With harmonic transition-state theory on RPBE//rev-vdW-DF2, we obtain for CH₃CH₂CH₂(ads) → CH₃CHCH₂(ads) + H(ads) on the Rh(100) surface a log10 of the forward rate constant in s⁻¹ (200 °C) of 9.1, a log10 of the forward rate constant in s⁻¹ (300 °C) of 9.7, a log10 of the forward rate constant in s⁻¹ (400 °C) of 10.2 and a log10 of the backward rate constant in s⁻¹ (300 °C, per site at unit coverages) of 6.7. With harmonic transition-state theory on optB88-vdW//rev-vdW-DF2, we obtain for CCHCHCO(a) → CHCHC(a) + CO(a) on the iridium (100) surface (remark: the same calculation in rev-vdW-DF2 missed its lab check on barriers) a log10 of the forward rate constant in s⁻¹ (200 °C) of 5.0, a log10 of the forward rate constant in s⁻¹ (300 °C) of 6.5, a log10 of the forward rate constant in s⁻¹ (400 °C) of 7.5 and a log10 of the backward rate constant in s⁻¹ (300 °C, per site at unit coverages) of -1.0. With harmonic transition-state theory on RPBE//rev-vdW-DF2, we obtain for the reaction HI* → H* + I* on Si-terminated MnP-type RhSi(011) (axes b < a < c) precovered with 8.8 I per nm² (1.58 nm² cell) (remark: the barrier may be too high, as the path starts above the reactants' lowest state; the barrier may be too low, as DFT didn't follow the whole path; the reactant is unbound in this method, so this means little) a log10 of the forward rate constant in s⁻¹ (200 °C) of -3.3, a log10 of the forward rate constant in s⁻¹ (300 °C) of -0.7 and a log10 of the forward rate constant in s⁻¹ (400 °C) of 1.2. With harmonic transition-state theory on RPBE//rev-vdW-DF2, we obtain for the reaction Ni(NO)* → Ni* + NO* on Ni/Si-terminated NiSi(010) (axes b < a < c) a log10 of the forward rate constant in s⁻¹ (200 °C) of 8.5, a log10 of the forward rate constant in s⁻¹ (300 °C) of 9.3, a log10 of the forward rate constant in s⁻¹ (400 °C) of 9.8 and a log10 of the backward rate constant in s⁻¹ (300 °C, per site at unit coverages) of 5.8. Calculations on the reaction SiH* → H* + Si* on Si/Ti-terminated Ti5Si3(0001) with harmonic transition-state theory on r2SCAN+rVV10//rev-vdW-DF2 (remark: the same calculation in rev-vdW-DF2 missed its lab check on barriers; run without spin, with rev-vdW-DF2's change with spin added; the program warned about an electronic state; the barrier may be too low, as DFT didn't follow the whole path) yield a log10 of the forward rate constant in s⁻¹ (200 °C) of 10.7, a log10 of the forward rate constant in s⁻¹ (300 °C) of 11.1, a log10 of the forward rate constant in s⁻¹ (400 °C) of 11.4 and a log10 of the backward rate constant in s⁻¹ (300 °C, per site at unit coverages) of 2.8. Calculations on the reaction Ru(cod)(CO)3* → Ru(cyclo[CCH2CH2CHCHCH2CH2CH])(CO)3* + H* on Ru(0001) precovered with 1.3 cod per nm² (1.59 nm² cell, cod: 1,5-cyclooctadiene) with harmonic transition-state theory on rev-vdW-DF2 (remark: this method missed its lab check on clean surfaces' barriers; an adsorbed state may be short-lived; only an estimate, as no saddle converged; may be too fast, as any rise to the separated fragments isn't counted) yield a log10 of the forward rate constant in s⁻¹ (200 °C) of 7.8, a log10 of the forward rate constant in s⁻¹ (300 °C) of 8.7 and a log10 of the forward rate constant in s⁻¹ (400 °C) of 9.3. Calculations on CH₃CH₂OH* → CH₂CH₂OH* + H* on Mo(110) already carrying 2.9 × 10¹⁴ (CH₃)₃CN/cm² (lateral cell area: 1.75 nm²) with harmonic transition-state theory on RPBE//rev-vdW-DF2 (remark: the reactant is unbound in this method, so this means little) yield a log10 of the forward rate constant in s⁻¹ (200 °C) of -1.5, a log10 of the forward rate constant in s⁻¹ (300 °C) of 0.8 and a log10 of the forward rate constant in s⁻¹ (400 °C) of 2.4. With harmonic transition-state theory on rev-vdW-DF2, we obtain for dissociation of adsorbed ZrI into adsorbed Zr and I on Si-terminated ZrSi₂(021), lattice axes ordered c < a < b (remark: this method missed its lab check on barriers) a log10 of the forward rate constant in s⁻¹ (200 °C) of 1.1, a log10 of the forward rate constant in s⁻¹ (300 °C) of 3.0, a log10 of the forward rate constant in s⁻¹ (400 °C) of 4.4 and a log10 of the backward rate constant in s⁻¹ (300 °C, per site at unit coverages) of 7.0. With harmonic transition-state theory on r2SCAN+rVV10//rev-vdW-DF2, we obtain for the reaction Al(N(CH3)2)(dmap)* → Al(dmap)* + N(CH3)2* on Al/Cu-terminated θ-CuAl2(101) (dmap: 1-dimethylamino-2-propoxide) (remark: the same calculation in rev-vdW-DF2 missed its lab check on barriers) a log10 of the forward rate constant in s⁻¹ (200 °C) of 5.2, a log10 of the forward rate constant in s⁻¹ (300 °C) of 6.8, a log10 of the forward rate constant in s⁻¹ (400 °C) of 7.9 and a log10 of the backward rate constant in s⁻¹ (300 °C, per site at unit coverages) of 5.2. With harmonic transition-state theory on optB88-vdW//rev-vdW-DF2, we obtain for the reaction AlH(N(CH3)3)* → AlH* + N(CH3)3* on Al/Cu-terminated η2-CuAl(001) (axes b < c < a) (remark: the same calculation in rev-vdW-DF2 missed its lab check on barriers) a log10 of the forward rate constant in s⁻¹ (200 °C) of 6.6, a log10 of the forward rate constant in s⁻¹ (300 °C) of 7.8, a log10 of the forward rate constant in s⁻¹ (400 °C) of 8.6 and a log10 of the backward rate constant in s⁻¹ (300 °C, per site at unit coverages) of 6.4. With harmonic transition-state theory on r2SCAN+rVV10//rev-vdW-DF2, we obtain for the reaction Sc(N(CH3)2)* + H* → Sc* + HN(CH3)2* on Sc/Si-terminated ScSi(010) (axes c < a < b) (remark: the same calculation in rev-vdW-DF2 missed its lab check on barriers; the saddle is only one stage's, and another may be higher; DFT didn't follow the whole path) a log10 of the forward rate constant in s⁻¹ (200 °C, per site at unit coverages) of -8.5, a log10 of the forward rate constant in s⁻¹ (300 °C, per site at unit coverages) of -4.8, a log10 of the forward rate constant in s⁻¹ (400 °C, per site at unit coverages) of -2.1 and a log10 of the backward rate constant in s⁻¹ (300 °C, per site at unit coverages) of 8.7. Calculations on AlH(CH₃)₂* → AlH(CH₃)* + CH₃* on Al/Ru-terminated RuAl(110) with harmonic transition-state theory on r2SCAN+rVV10//rev-vdW-DF2 (remark: the same calculation in rev-vdW-DF2 missed its lab check on barriers; it probably has a faster way to split; the saddle is mainly another motion than the bond's breaking; the slab's lower magnetic state isn't used) yield a log10 of the forward rate constant in s⁻¹ (200 °C) of 12.0, a log10 of the forward rate constant in s⁻¹ (300 °C) of 12.2, a log10 of the forward rate constant in s⁻¹ (400 °C) of 12.2, a log10 of the backward rate constant in s⁻¹ (300 °C, per site at unit coverages) of 7.8 and a log10 of the reaction probability per collision from the gas (300 °C) of 0.0. With harmonic transition-state theory on rev-vdW-DF2, we obtain for the decomposition of MoNBr₂* to MoBr₂* + N* on the Mo/N-terminated (001) surface of β-Mo₂N (remark: this method missed its lab check on barriers; a lower path, on which other bonds change too, may exist; a much lower path may exist) a log10 of the forward rate constant in s⁻¹ (200 °C) of 0.3, a log10 of the forward rate constant in s⁻¹ (300 °C) of 2.5, a log10 of the forward rate constant in s⁻¹ (400 °C) of 4.1 and a log10 of the backward rate constant in s⁻¹ (300 °C, per site at unit coverages) of 1.3. With harmonic transition-state theory on r2SCAN+rVV10//rev-vdW-DF2, we obtain for the reaction Hf(N(CH3)2)3(NH)* → Hf(HN(CH3)2)(N(CH3)2)2N* on Hf/N-terminated HfN(100) (remark: the same calculation in rev-vdW-DF2 missed its lab check on barriers) a log10 of the forward rate constant in s⁻¹ (200 °C) of -6.4, a log10 of the forward rate constant in s⁻¹ (300 °C) of -3.3, a log10 of the forward rate constant in s⁻¹ (400 °C) of -1.1 and a log10 of the backward rate constant in s⁻¹ (300 °C) of 5.6. With harmonic transition-state theory on rev-vdW-DF2, we obtain for cleavage of hydrogen from surface-bound CH₃CH(CH₂)NCHCHNCH(CH₃)CH₃, with CH₃CH(CH₃)NCHCHNC(CH₂)CH₃ and H both staying adsorbed, on NiAl(100) terminated by aluminum (remark: this method missed its lab check on barriers) a log10 of the forward rate constant in s⁻¹ (200 °C) of 6.6, a log10 of the forward rate constant in s⁻¹ (300 °C) of 7.7, a log10 of the forward rate constant in s⁻¹ (400 °C) of 8.5 and a log10 of the backward rate constant in s⁻¹ (300 °C, per site at unit coverages) of 6.5. With harmonic transition-state theory on optB88-vdW//rev-vdW-DF2, we obtain for Si₃H₈* → SiH₃SiH₂SiH₂* + H* over Si-terminated Mo₃Si(110) in the presence of 3.7 N(CH₃)₂ per nm² (lateral cell area: 1.35 nm²) (remark: the same calculation in rev-vdW-DF2 missed its lab check on clean surfaces' barriers; the layer rearranges into a higher form than its reference, and a lower one may exist; an adsorbate has partly split; the search may have missed a lower arrangement of the layer) a log10 of the forward rate constant in s⁻¹ (200 °C) of 9.6, a log10 of the forward rate constant in s⁻¹ (300 °C) of 10.1 and a log10 of the forward rate constant in s⁻¹ (400 °C) of 10.5. With harmonic transition-state theory on r2SCAN+rVV10//rev-vdW-DF2, we obtain for the reaction Mo(C6H6)2* → Mo(C6H6)* + C6H6* on Si-terminated tetragonal MoSi2(112) precovered with 1.2 C6H6 per nm² (lateral cell area: 1.65 nm²) (remark: the same calculation in rev-vdW-DF2 missed its lab check on clean surfaces' barriers; an adsorbed state may be short-lived; the path may rise further; only an estimate, as no saddle converged; may be too fast, as any rise to the separated fragments isn't counted) a log10 of the forward rate constant in s⁻¹ (200 °C) of 11.8, a log10 of the forward rate constant in s⁻¹ (300 °C) of 11.8 and a log10 of the forward rate constant in s⁻¹ (400 °C) of 11.8. With harmonic transition-state theory on rev-vdW-DF2, we obtain for the reaction Co(tmeda)Cl2* → Co(CH3N(CH2)CH2CH2N(CH3)CH3)Cl2* + H* on Si-terminated CoSi2(111) precovered with 2.7 N(CH3)2 per nm² (1.49 nm² cell, tmeda: tetramethylethylenediamine) (remark: this method missed its lab check on clean surfaces' barriers; a bond is so stretched that an adsorbate may be little more than its pieces; includes a transfer of charge that depends on the cell, and is probably overstated; may be too fast, as any rise to the separated fragments isn't counted; further bonds break past the saddle) a log10 of the forward rate constant in s⁻¹ (200 °C) of -6.5, a log10 of the forward rate constant in s⁻¹ (300 °C) of -3.1 and a log10 of the forward rate constant in s⁻¹ (400 °C) of -0.8. With harmonic transition-state theory on r2SCAN+rVV10//rev-vdW-DF2, we obtain for the dissociation of adsorbed Al(CH₃)₃ into adsorbed Al(CH₃)₂ and CH₃ on the Al/Sc-terminated Al₃Sc(111) surface bearing 3.0 cyclopentadienyl (Cp) per nm² (lateral cell area: 2.03 nm²) (remark: the same calculation in rev-vdW-DF2 missed its lab check on clean surfaces' barriers; the surface itself rearranges; may include a further rebuilding of the surface) a log10 of the forward rate constant in s⁻¹ (200 °C) of 3.3, a log10 of the forward rate constant in s⁻¹ (300 °C) of 4.4, a log10 of the forward rate constant in s⁻¹ (400 °C) of 5.2, a log10 of the backward rate constant in s⁻¹ (300 °C, per site at unit coverages) of 2.7 and a log10 of the reaction probability per collision from the gas (300 °C, if the layer doesn't block it) of -7.7.